Computed values

Within transition-state theory on r2SCAN+rVV10, the reaction GeCl2(g) + Cl* → GeCl3* (insertion in a surface bond) at a surface Si atom on Cl-covered Si(111) (1.15 nm² cell) (remark: not checked against measurements) is found to have a log10 k for the surface reaction of the adsorbed reactant (k in s⁻¹, 800 °C) of 4.3.
The reaction O-H* + SiH3(NSi2H6) → O-SiH2(NSi2H6)* + H2 (first ligand exchange) on SiO2(101) (α-cristobalite, 4.9 single silanols/nm²) (1.63 nm² cell) was studied in transition-state theory on r2SCAN+rVV10 (remark: this method missed its lab check on barriers), where its log10 k for the surface reaction of the adsorbed reactant (k in s⁻¹, 300 °C) equals -0.9 and its log10 k for the surface reaction of the adsorbed reactant (k in s⁻¹, 400 °C) equals 0.8.